crystal	symmetry	system	method	remark	result
YPt2Cu	P4/mmm	neutral Y-on-Pt antisite, 32-atom cell	SG4	-	average DOS within approximately ±0.4 eV of the Fermi level 0.299 states/eV per atom
Bi2AuAs	R3m, No. 160	lead on the arsenic site (Pb_As), 1-in-7 replacement	HISS	-	average DOS within approximately ±0.4 eV of the Fermi level 0.372 states/eV per atom
Sn3AuTe4	R3m, No. 160	neutral carbon interstitial (C_i), 32-atom supercell	HSEsol	-	average DOS within approximately ±0.4 eV of the Fermi level 0.338 states/eV per atom
V2Zr3C5	R-3m, No. 166	hafnium on the zirconium site (Hf_Zr) (site 2 of 2), 1-in-12 replacement	r²SCAN	doubtful: the cells may differ in a second way, such as a distortion that only some of them made, so their differences needn't come from the stated change	average DOS within approximately ±0.4 eV of the Fermi level 0.275 states/eV per atom
BiCuBa	P-6m2, No. 187	neutral bismuth vacancy defect (Vac_Bi), 24-atom supercell	optB88-vdW	-	average DOS within approximately ±0.4 eV of the Fermi level 0.297 states/eV per atom
Pt4La3	R-3, No. 148	palladium on the platinum site (Pd_Pt) (site 2 of 3), 1-in-16 replacement	LDA	-	average DOS within approximately ±0.4 eV of the Fermi level 0.507 states/eV per atom
ScTaRuIr	F-43m	Zr substituting for Ta, 1 in 8	HSE06	-	average DOS within approximately ±0.4 eV of the Fermi level 0.626 states/eV per atom
Y2Ni4ZnAs3	C222	-	HSE06	-	average DOS within approximately ±0.4 eV of the Fermi level 0.349 states/eV per atom
AgNi3Ca2Sb4	P-4m2, No. 115	platinum on the silver site (Pt_Ag), 1-in-4 replacement	PBEsol	-	average DOS within approximately ±0.4 eV of the Fermi level 0.472 states/eV per atom
ZrLaGe	P4/nmm, No. 129	neutral germanium vacancy defect (Vac_Ge), 24-atom supercell	r²SCAN	-	average DOS within approximately ±0.4 eV of the Fermi level 1.127 states/eV per atom
ZnRh4Sc3	R-3m, No. 166	hafnium on the scandium site (Hf_Sc) (14-fold site), 1-in-12 replacement	r2SCAN+D3(BJ)-ATM	-	average DOS within approximately ±0.4 eV of the Fermi level 0.281 states/eV per atom
Pt2La3	R-3, No. 148	-	HSE06	-	average DOS within approximately ±0.4 eV of the Fermi level 0.784 states/eV per atom
AgCu2SbTe4	I-42m	I substituting for Te, 1 in 20	PBEsol	-	average DOS within approximately ±0.4 eV of the Fermi level 0.383 states/eV per atom
Sc10As3Se3	P31m, No. 157	neutral scandium vacancy defect (Vac_Sc) (15-fold site), 48-atom supercell	r2SCAN+D3(BJ)	-	average DOS within approximately ±0.4 eV of the Fermi level 0.679 states/eV per atom
Nb5WC3	P3m1	-	BEEF-vdW	-	average DOS within approximately ±0.4 eV of the Fermi level 0.448 states/eV per atom
Al8Fe4U	C2/m, No. 12	neutral aluminum vacancy defect (Vac_Al) (12-fold site), 26-atom supercell	PBEsol	doubtful	average DOS within approximately ±0.4 eV of the Fermi level 1.077 states/eV per atom; spin polarization P close to the Fermi level 17.90 %; total spin magnetic moment of the cell 12.26 Bohr magnetons; highest spin moment of any atom 1.362 Bohr magnetons